Computed values

* hexagonal SrCu2Al3 [#191]: BEEF-vdW formation energy -0.29 eV atom⁻¹
* orthorhombic ordered Cd0.25Zn0.75Te0.25S0.25Se0.5 [#38]: DFT-PBEsol formation energy -0.53 eV atom⁻¹